First-principles data

diamond cubic Si (space group Fd-3m), In on Si's site next to Zn on Si's site, in its lowest form at each charge | DD-r2SCAN | defect relaxation volume for q = 0 13.2 Å^3 | minimum dE_f/dε over defect orientations for biaxial tensile strain in the (001) plane, charge state 0 -129 meV/% | largest (most positive or least negative) strain derivative of the formation energy among defect orientations, (001) biaxial tension, q = 0 -90 meV/% | strain derivative of the defect formation energy for uniaxial stress along [110] (tensile strain positive), charge state 0, minimum over defect orientations -133 meV/% | maximum ∂E_form/∂ε over orientations, uniaxial tension along [110] with lateral relaxation, charge state 0 13 meV/%
Cl on O's site in a stack of amorphous HfO2 between TiN(001) electrodes, 8.5 Å from the electrode's outer plane at interface 1, in the amorphous HfO2, at a site bonded to 3 Hf, 8.6×10¹³ per cm² | LAK (remark: one site in one model; includes a wider rearrangement of the stack; not checked against measurements) | formation energy at the Fermi energy of the electrode, using Cl2 and O2 molecules as chemical potential references 5.25 eV
nitrided SiO2 on Si-lattice-matched strained Si0.75Ge0.25(110), Si atom (bonded to 1 O at 1.62 Å, 1 N at 1.75 Å and 2 Si at 2.30 to 2.39 Å; 1.8 Å from the defect's centre; 0.8 Å into the Si0.75Ge0.25 from the interface) at an N dangling bond (backed by two Si) (charge 0; spin moment 1 μB; 0.2 Å into the Si0.75Ge0.25 from the interface) in a stack | HSE06 ΔSCF (remark: atoms' shifts narrowly missed their lab check; one small model of the interface; the mean of any spin-split line; the defect has rebonded away from its first site; the frozen core made Si's shifts 12% too large in test molecules) | XPS binding-energy shift of Si 2p from the same atom's defect-free value 0.77 eV
hydroxylated (111)-oriented MgO slab with 13.1 bridged OH groups per nm², C atom (in C5H7O2, which has no bond to the surface; bonded to O and 2 C; one of 2 alike) of reacted acetylacetone (enol) (split into C5H7O2 (with no bond to the surface) and H (on O)), surface coverage 1.09 nm⁻² | r2SCAN ΔSCF on r2SCAN+rVV10 geometries (remark: other products may be lower; less sure, as electrons probably drifted into a level that the hole pulls down) | C 1s core ionization energy (relative to the vacuum level of the surface with no adsorbate, calibrated using one experimental peak) 290.18 eV
transition state of the gas-phase protolysis Co(EtCp)2 + HCl → Co(EtCp)Cl + EtCpH, quartet path; EtCpH: 1-ethylcyclopentadiene | ωB97X-D3(BJ) | bond-forming H···C distance 1.83 angstrom | H–C Mayer bond order (forming bond) 0.12
F-containing a-SiO2 with 4.1 HF/nm² adsorbed (rearranged structure), surface area of 1.45 nm² per cell | RPBE//r2SCAN+rVV10 (remark: a rebuilt layer, which a real surface needn't reach; one patch of a glass that a learned potential made) | shift of the vacuum level from the unmodified surface, relative to the potential deep in the slab -0.03 eV
Al(C2H5)(CH3O) at Al-terminated ZrAl3(110) (D0₂₃ phase) | RPBE//rev-vdW-DF2 (remark: the same calculation in rev-vdW-DF2 missed its lab check) | formation energy relative to Al(s), CH4(g), H2O(g) and H2(g) 1.20 eV
aqueous-phase scission of the gallium–nitrogen bond in Ga(OH)2(H2O)-NHGa(OH)2(H2O) (a molecular model for GaN) by HF, 3 added explicit waters, c(etchant) = 1 mol/L, via initial addition of the new group to the metal | LC-ωPBE-D3(BJ)/SMD//B3LYP-D4 (remark: this method missed its lab check; includes the metal's uptake of water; the metal may hold too few waters; forms with a further bridge, which can be much lower, were left out) | ΔG_TS1 relative to the sum of the isolated reactants (Ga–F bond making, T = 25 °C) 4.1 kJ/mol
clean (10-10)-oriented GaN surface, B atom (in B2H6; bonded to 3 H, and to N of the surface) of reacted B2H6 (rearranged), surface coverage 1.01 nm⁻² | r2SCAN on r2SCAN+rVV10 geometries (remark: other products may be lower) | Bader effective charge of boron in the ground state 1.91 e | Bader atomic charge q(B) in the core-hole final state, hole charge counted 0.35 e | core-hole-induced increase in the adsorbate's Bader electron count (overestimates CT) 0.68
In-Ga-Zn oxide (amorphous, 5:1:3 metal atomic ratio), hydroxyl's O at interstitial H (charge +1) | LAK with a full core hole on r2SCAN geometries (remark: such values missed their lab check; a learned potential made the glass; some sites aren't minima in HSE06; some sites include a lasting rearrangement of the glass) | spectral center of mass of the oxygen K-edge XAS within 528–548 eV, after 1 eV broadening and alignment to the measured ZnO peak, mean over 25 sites 539.34 eV | O K-edge absorption centroid (528–548 eV, 1 eV broadening, calibrated to the measured ZnO peak, minimum over 25 sites) 538.80 eV | O K-edge absorption centroid (528–548 eV, 1 eV broadening, calibrated to the measured ZnO peak, maximum over 25 sites) 539.75 eV | site-to-site variation (1σ) in the O K-edge XAS centroid energy across 25 sites 0.23 eV | center of gravity of the O K-edge absorption between 528 and 548 eV, averaged over the 8 sites with 2 In and 1 Zn nearest neighbors (1 eV broadening, calibrated against the experimental ZnO peak) 539.20 eV | center of gravity of the O K-edge absorption from 528 to 548 eV (mean of the 7 sites coordinated to 3 In, 1 eV broadening, energy scale calibrated to the measured ZnO peak) 539.44 eV
F interstitial in amorphous Ga-Zn-O (Ga:Zn = 2:1) | DD-PBE0 (remark: a learned potential made the glass; not checked against measurements; a lower hop is often missed; one hop doesn't show how mobile it is) | σ_site of the lowest single-jump barrier for F migration, charge -1 0.37 eV
indium gallium zinc oxide (space group R3m), Y at the Zn position (Y_Zn), modeled as ordered, q = +1 defects at 1E20/cm³, 300 K, single-mode relaxation-time approximation, no phonon scattering by electrons or holes | HSE06 (partly with r2SCAN force constants) + T-matrix and Boltzmann transport (remark: the same calculation in r2SCAN missed its lab check on dopants that give free carriers; the defect's scattering is probably a little low; the real, disordered material conducts heat much less well) | phonon mean free path Λ corresponding to a normalized cumulative thermal conductivity of 50% 170 nm
isolated Ti adatom on W(110) under 3% biaxial tensile strain | DFT (PBEsol) (remark: the same calculation in r2SCAN+rVV10 missed its lab check on metal adatoms) | adsorption energy relative to the free atom (negative = bound) -6.007 eV
tungsten carbide (space group P-6m2), Ga_i diffusion | DFT (r2SCAN) (remark: not checked against measurements) | migration energy in the (001) plane 2.31 eV | upper-bound activation energy for migration in three dimensions 5.59 eV | solution energy at the highest saddle point, relative to bulk Ga 10.33 eV
P42/nmc Hf0.5Zr0.5O2 containing 3.12 cation% Sr, compensating O vacancies on 1.56% and further uncompensated O vacancies on 1.56% of the O sites, zero external stress, random alloy modelled by one Zr16Hf15SrO62 SQS | HSE06 on r2SCAN+rVV10 geometries (remark: not checked against measurements; the tetragonal cell is distorted, and is tetragonal only on average) | highest occupied energy level vs. that of the polar Pca2_1 polymorph, aligned on the anions 0.19 eV | CBM relative to the polar Pca21 phase's CBM, anion-aligned 0.09 eV
Sb adatom on θ-TaN(0001) with 1 ML NH at the next N sites, no reaction with the surface | DFT (PBEsol) (remark: the same calculation in r2SCAN+rVV10 missed its lab check; an idealized termination) | adsorption energy relative to the isolated gas-phase atom (positive = exothermic) 0.92 eV